crystal; symmetry; method; result
trigonal Br7In3Se; P3m1, trigonal; r²SCAN+rVV10; "electron occupation of the 5s subshell per indium atom 0.9; occupied In 5s band centre relative to the VBM -5.35 eV; electron occupation of the 5p subshell per indium atom 1.5; electron occupation of the 4p subshell per selenium atom 4.4; occupied Se 4p band centre relative to the VBM -1.16 eV; electron occupation of the 4p subshell per bromine atom 5.3"
Ra2Ca2Sb2O; I4/mmm; r²SCAN+rVV10; "mean Bader atomic volume of radium 34.4 Å3; mean Bader atomic volume of calcium 14.2 Å3; mean Bader atomic volume of antimony 52.6 Å3; mean Bader atomic volume of oxygen 18.0 Å3"